DFT results

[r²SCAN] CoSiO3 (space group Pbca): max. atomic moment = 2.60 μB, μ_0M_s = 0.00 T, energy change from FM to the most stable non-FM ordering = -3 meV per magnetic atom
[r²SCAN] Ge2 V1 (space group P6222): max. atomic moment = 0.43 μB, μ_0M_s = 0.11 T, magnitude of the spin polarization at the Fermi level = 34 %, energy change from FM to the most stable non-FM ordering = 7 meV per magnetic atom
[r²SCAN] Al1 La2 Ni9 (space group Cmmm): max. atomic moment = 0.41 μB, μ_0M_s = 0.11 T, magnitude of the spin polarization at the Fermi level = 41 %, energy change from FM to the most stable non-FM ordering = 12 meV per magnetic atom
[r²SCAN] Mo1 Rh1 Si1 (space group Pnma) (remark: the magnetic order is undecided): max. atomic moment = 0.55 μB, μ_0M_s = 0.00 T, magnitude of the spin polarization at the Fermi level = 0.00 %, energy change from FM to the most stable non-FM ordering = -8.9 meV per magnetic atom
[GGA-PBEsol] Co2Ge (space group Pnma): max. atomic moment = 0.51 μB, μ_0M_s = 0.27 T, magnitude of the spin polarization at the Fermi level = 21 %, energy change from FM to the most stable non-FM ordering = 5 meV per magnetic atom
[r²SCAN] Co2Ni2Cu (space group P-3m1) (remark: the magnetic order is undecided): max. atomic moment = 1.93 μB, μ_0M_s = 0.00 T, magnitude of the spin polarization at the Fermi level = 0.00 %, energy change from FM to the most stable non-FM ordering = 0.0 meV per magnetic atom
[r2SCAN+rVV10] Cl5 Cu1 K2 (space group Pnma): max. atomic moment = 0.68 μB, μ_0M_s = 0.00 T, energy change from FM to the most stable non-FM ordering = -106 meV per magnetic atom
[r²SCAN] In2 Tm13 (space group P-1) (remark: 4f moments left out; the magnetic order is undecided): max. atomic moment = 0.20 μB, μ_0M_s = 0.00 T, magnitude of the spin polarization at the Fermi level = 0.00 %, energy change from FM to the most stable non-FM ordering = -3 meV per magnetic atom
[r²SCAN] In12 O28 Os1 V3 (space group Imm2): max. atomic moment = 1.04 μB, μ_0M_s = 0.00 T, energy change from FM to the most stable non-FM ordering = -9 meV per magnetic atom
[r²SCAN] Bi5 Mn1 Zr10 (space group I422): max. atomic moment = 3.77 μB, μ_0M_s = 0.00 T, magnitude of the spin polarization at the Fermi level = 0.00 %, energy change from FM to the most stable non-FM ordering = -21 meV per magnetic atom
[r²SCAN] Cu1 Ge2 O8 Sm2 (space group Cm) (remark: 4f moments left out): max. atomic moment = 0.65 μB, μ_0M_s = 0.00 T, energy change from FM to the most stable non-FM ordering = -4 meV per magnetic atom
[r²SCAN] Cu16 Fe8 P1 Se32 Si7 (space group C2) (remark: the magnetic order is undecided): max. atomic moment = 3.28 μB, μ_0M_s = 0.00 T, energy change from FM to the most stable non-FM ordering = -10 meV per magnetic atom